Calculated properties

| Compound | Space group | Functional | Electrons per atom (filled shells, N 2p) | Band centre from the valence band top (filled shells, N 2p) [eV] | Electrons per atom (filled shells, H 1s) | Band centre from the valence band top (filled shells, H 1s) [eV] | Electrons per atom (filled shells, Pt 5d) | Band centre from the valence band top (filled shells, Pt 5d) [eV] |
|---|---|---|---|---|---|---|---|---|
| C₂₄H₃₂Cl₄N₈O₂Pt | P1̄ | r²SCAN+rVV10 | 3.5 | -4.90 | 0.6 | -5.44 | 7.9 | -3.94 |